When CuCdO$_2$ (#141) is calculated with DFT-r2SCAN, the bulk modulus is 135 GPa.
We ran DFT-r2SCAN on Ni$_6$AlSi (#225) and found that its bulk modulus is 221 GPa.